Cu₆AuSn [P6̄m2]; DFT-PBEsol; bulk modulus 150 GPa
ordered Sc₀.₄In₀.₂Al₀.₄N [P1̄]; SevenNet-l3i5+D3(BJ) (machine-learned potential); bulk modulus 204 GPa
Ca₃CuN₂O [P4/mmm]; SevenNet-l3i5 (machine-learned potential); bulk modulus 77 GPa
LaAlH₆ [R3̄m]; PET-OMat-S (machine-learned potential); bulk modulus 68 GPa
Al₇PAs₄Sb₂ [R3m]; BEEF-vdW; bulk modulus 62 GPa
In₃PAs₂ [I4̄m2]; GFN1-xTB (tight binding); bulk modulus 57 GPa
CuAlBr4 [I-4]; DFT-PBEsol; bulk modulus 9 GPa
CdSnCl₆ [P312]; PBEsol+D3; bulk modulus 43 GPa
Be2Sn2P3Sb [C2]; DFT-r2SCAN; bulk modulus 71 GPa
Eu₂Pd₂Ag [C2/c]; DFT-r2SCAN; bulk modulus 64 GPa
V₁₁Cu [Immm]; PET-OMat-S (machine-learned potential); bulk modulus 166 GPa
RuIn₂ [Fddd]; MACE-MPA-0 (machine-learned potential); bulk modulus 112 GPa
Al3Te2 [R-3m]; DFT-PBEsol; bulk modulus 55 GPa
ZrTa₂SiC₄ [P3m1]; DFT-HSE06; bulk modulus 191 GPa
In2SeS [Cm]; r2SCAN+D3(BJ); bulk modulus 31 GPa
CsTlZn2P2 [P-3m1]; PET-OMat-S (machine-learned potential); bulk modulus 37 GPa